An O atom (bonded to 1 In, 1 Ga and 1 Zn; to 1 In, 1 Ga and 2 Zn without the defect; 2.70 Å from the defect) at an O vacancy (charge +2; the missing O was bonded to 3 In and 1 Ga; nearest metals Ga at 2.1 Å, In at 2.4 Å, In at 2.4 Å, In at 2.6 Å and In at 3.1 Å) in low-density amorphous structure of InGaZnO4 at 5.53 grams per cubic centimetre was studied in r2SCAN (remark: not checked against measurements; a learned potential made the glass; without the cell's charged background, about 0.2 eV higher per unit of positive charge; with the core hole its sign may differ), where its O 1s binding energy shift without final-state effects, relative to the O average in the defect-free film equals 0.45 eV and its defect-induced initial-state shift in the O 1s binding energy of the same atom equals 0.68 eV.